Crystal, Space group, Case, Functional, Result
cubic cesium antimonide, Fm-3m, "biaxially strained by +2.4% in the (110) plane, cell otherwise fixed", PBE+D3(BJ), E_strain 4.613 meV atom⁻¹; mean in-plane stress (negative in compression) 0.587 GPa
Hf3P2S3, P-62m, -0.5% biaxial strain parallel to (0001), MACE-MPA-0 (machine-learned potential), E_strain 0.858 meV atom⁻¹; mean in-plane stress (negative in compression) -1.459 GPa
Ge2Si9C, P3m1, "+1.6% biaxial strain in the (0001) plane, other dimensions held", SevenNet-0 (machine-learned potential), E_strain 5.107 meV atom⁻¹; mean in-plane stress (negative in compression) 2.575 GPa
zinc blende silicon carbide, -, "+1.5% shear, axes [001] and [110]", MEAM (force field), E_strain 0.986 meV atom⁻¹; σ_shear 2.041 GPa
BiFe2AlO6, R3, "-2.4% biaxial strain in the (0001) plane, other dimensions held", PET-OMat-S (machine-learned potential), E_strain 17.78 meV atom⁻¹; mean in-plane stress (negative in compression) -10.90 GPa
LuSc2N3, Immm, +0.8% uniaxial strain along [001], PBE, "E_strain 0.802 meV atom⁻¹; uniaxial stress (+ tensile, − compressive) 2.817 GPa"
LaLuO2S, P3m1, "biaxially strained by +1.5% in the (0001) plane, cell otherwise fixed", SevenNet-l3i5 (machine-learned potential), E_strain 5.215 meV atom⁻¹; mean in-plane stress (negative in compression) 2.493 GPa
In5AlN6, R3, -1.2% biaxial strain parallel to (0001), GFN1-xTB (tight binding), E_strain 2.139 meV atom⁻¹; mean in-plane stress (negative in compression) -1.760 GPa
YSc5N6, Pmmm, "-3% biaxial strain in the (001) plane, other dimensions held", PBEsol, E_strain 36.89 meV atom⁻¹; mean in-plane stress (negative in compression) -17.59 GPa
Ti3Pt3Ge2Si, P3m1, +1% biaxial strain in the (0001) plane, PBE, E_strain 3.158 meV atom⁻¹; mean in-plane stress (negative in compression) 2.835 GPa
zinc blende aluminum arsenide, -, "under uniaxial strain of -3% in the [111] direction, other dimensions fixed", PBE, "E_strain 9.375 meV atom⁻¹; uniaxial stress (+ tensile, − compressive) -4.261 GPa"
ordered In0.5Ga0.5N, P3m1, "ε_[0001] = -1%, uniaxial", GFN1-xTB (tight binding), "E_strain 0.685 meV atom⁻¹; uniaxial stress (+ tensile, − compressive) -1.442 GPa"
ZrTa3C4, C2/m, +0.5% biaxial strain parallel to (001), PET-OMat-S (machine-learned potential), E_strain 1.117 meV atom⁻¹; mean in-plane stress (negative in compression) 3.027 GPa
ordered RuGe0.75Si0.25, R3, -2% biaxial strain parallel to (0001), PBE, E_strain 14.35 meV atom⁻¹; mean in-plane stress (negative in compression) -8.125 GPa
WCrS2Se2, P3m1, -3% biaxial strain parallel to (0001), PBE+D3(BJ), E_strain 27.57 meV atom⁻¹; mean in-plane stress (negative in compression) -8.518 GPa
Sn2PtSSe5, -, "two-dimensional (2D) nanosheet, biaxially strained in plane by +3%", PBEsol, E_strain 18.41 meV atom⁻¹; mean in-plane 2D stress (positive = tensile) 2.332 N/m
Pb4SnS4Te, R3m, "ε_[010] = +3%, uniaxial", PET-OMat-S (machine-learned potential), "E_strain 3.494 meV atom⁻¹; uniaxial stress (+ tensile, − compressive) 1.343 GPa"
tiemannite (mercury selenide), -, "biaxially strained by +2.4% in the (111) plane, cell otherwise fixed", PBEsol, E_strain 10.69 meV atom⁻¹; mean in-plane stress (negative in compression) 2.540 GPa
BaCaTi2O6, Amm2, "+2% biaxial strain in the (001) plane, other dimensions held", PET-OMAD-S (machine-learned potential), E_strain 10.85 meV atom⁻¹; mean in-plane stress (negative in compression) 6.830 GPa
Co2PtNi2, R3m, "biaxially strained by +2.4% in the (0001) plane, cell otherwise fixed", PET-OMat-S (machine-learned potential), E_strain 20.73 meV atom⁻¹; mean in-plane stress (negative in compression) 10.76 GPa
InPS4, I-4, -1% biaxial strain parallel to (001), PBE, E_strain 0.355 meV atom⁻¹; mean in-plane stress (negative in compression) -0.174 GPa
ordered Sn0.5Ge0.25Si0.25, R3m, "under uniaxial strain of -3% in the [0001] direction, other dimensions fixed", PET-OMAD-S (machine-learned potential), "E_strain 7.662 meV atom⁻¹; uniaxial stress (+ tensile, − compressive) -3.033 GPa"
Sn4Se3STe4, -, "sheet, +1% biaxial strain in its plane", PET-MAD-S 1.6 (machine-learned potential), E_strain 1.903 meV atom⁻¹; mean in-plane 2D stress (positive = tensile) 0.665 N/m
fergusonite yttrium niobate, -, "ε_[001] = +0.75%, uniaxial", SevenNet-0 (machine-learned potential), "E_strain 0.367 meV atom⁻¹; uniaxial stress (+ tensile, − compressive) 1.211 GPa"
ScCu2InO4, C2/m, +2% biaxial strain parallel to (010), PBEsol+U, E_strain 9.222 meV atom⁻¹; mean in-plane stress (negative in compression) 5.448 GPa
WMoSe2Te2, P-6m2, +1.5% biaxial strain parallel to (0001), PET-OMat-S+D3(BJ) (machine-learned potential), E_strain 5.797 meV atom⁻¹; mean in-plane stress (negative in compression) 2.714 GPa
paraelectric LiNbO3, R-3c, -0.5% biaxial strain in the (0001) plane, PBE, E_strain 0.577 meV atom⁻¹; mean in-plane stress (negative in compression) -1.383 GPa
ZrSiC2, P3m1, +1% biaxial strain in the (0001) plane, LDA, E_strain 2.591 meV atom⁻¹; mean in-plane stress (negative in compression) 3.182 GPa
palmierite-type Ba3Nb2O8, R-3m, +3% uniaxial strain along [1-100], MACE-MPA-0 (machine-learned potential), "E_strain 0.762 meV atom⁻¹; uniaxial stress (+ tensile, − compressive) 0.586 GPa"
WMo3S5Se3, Pm, +2.25% shear strain between [010] and [001], PBE+D3(BJ), E_strain 0.617 meV atom⁻¹; σ_shear 0.472 GPa
Ba2YGaTe5, Cmc2_1, "under uniaxial strain of -3.6% in the [001] direction, other dimensions fixed", CHGNet 0.3.0+D3(BJ) (machine-learned potential), "E_strain 3.624 meV atom⁻¹; uniaxial stress (+ tensile, − compressive) -0.969 GPa"
SrTiNi2Bi2, R3m, "biaxially strained by +1.6% in the (0001) plane, cell otherwise fixed", MACE-MPA-0 (machine-learned potential), E_strain 5.380 meV atom⁻¹; mean in-plane stress (negative in compression) 2.232 GPa